{"compound": "film of TiIr3(110) on CuGaS2(110)", "method": "r2SCAN+rVV10", "shortest interatomic distance across the interface [Å]": 2.26, "interface dipole Δ [eV]": 0.00}
{"compound": "film of Ni(100) on LiNbO3(11-20)", "method": "r2SCAN+rVV10", "remark": "this method failed a lab check: work of separation", "interfacial work of separation [J m-2]": 1.88}